Calculated properties

Task: estimate the r2SCAN result for the Σ27 (115)[1-10] symmetric tilt grain boundary in rock-salt TiC.
Answer: shortest C-C distance 1.39 Å, shortest C-Ti distance 2.03 Å and shortest Ti-Ti distance 2.88 Å

Q: What does r2SCAN give for the (10-11) twin boundary in WC-type WC?
A: The shortest C-C distance is 2.68 Å, the shortest C-W distance is 1.99 Å and the shortest W-W distance is 2.82 Å.

Task: estimate the r2SCAN result for C in No. 227 (tensile loading in the [100] direction, uniaxial stress state).
Answer: shortest C-C distance (among the unstrained crystal's neighbours, at the highest stress) 1.78 Å and longest C-C distance (among the unstrained crystal's neighbours, at the highest stress) 1.78 Å